Computed values

crystal	symmetry	system	method	remark	result	lab value
Mg3 S1 Te2	I-4m2, No. 119	-	DFT (PBE)	-	calculated direct band gap 2.030 eV	-
In2 P1 Te1	Imma, No. 74	at a pressure of 8 GPa	DFT-LDA	-	V/N 22.0 Å³/atom	-
In1 O4 Tl1 Zn1	R3m, No. 160	-	r2SCAN meta-GGA	-	harmonic mean of the directional hole effective masses 0.473 m0	-
α-CsPbI₃	-	-	PBE0	-	calculated VBM–CBM gap 2.69 eV	-
ordered SnS₀.₅Se₀.₇₅Te₀.₇₅	P3m1, No. 156	cell parameters taken from Pt₄S₂Se₃Te₃	r2SCAN+D3(BJ)	-	mean distance to the closest neighbouring atom 2.687 Å; ⟨d⟩ from the Sn site to its 6 NNs 2.702 Å	-
rocksalt PbTe	-	-	WC+SOC	-	calculated direct band gap 0.217 eV	smallest direct gap = 0.32 eV (rocksalt, 300 K, direct)
Ba1 C1 Ge1 O1	P3m1, No. 156	cell parameters taken from PbGeCO	PBE+D3(BJ)	-	mean distance to the closest neighbouring atom 2.071 Å; ⟨d⟩ from the Ba site to its 3 NNs 2.387 Å	-
Nb2S5	P2/m	at 7.5 GPa	r2SCAN meta-GGA	doubtful: it includes the strain energy of another functional's geometry	enthalpy difference with respect to the I4/mmm structure -510.8 meV per atom	-